{"formula": "Sc2AuTl", "sg": "P4/mmm", "xc": "PET-MAD-S 1.6 (machine-learned potential)", "Hill shear modulus [GPa]": 30.21, "polycrystalline Young's modulus (Hill) [GPa]": 80.80, "elastic tensor component C11 [GPa]": 120.0, "elastic tensor component C12 [GPa]": 65.56, "elastic tensor component C13 [GPa]": 67.80, "elastic tensor component C33 [GPa]": 103.5}
{"formula": "MnCr2GeS6", "sg": "R3", "case": "38% unlike-species pairs, R3 ordering", "xc": "PET-OMat-S (machine-learned potential)", "Hill shear modulus [GPa]": 48.14, "polycrystalline Young's modulus (Hill) [GPa]": 113.2, "elastic tensor component C11 [GPa]": 122.8, "elastic tensor component C12 [GPa]": 25.76, "elastic tensor component C13 [GPa]": 32.20, "elastic tensor component C33 [GPa]": 100.0}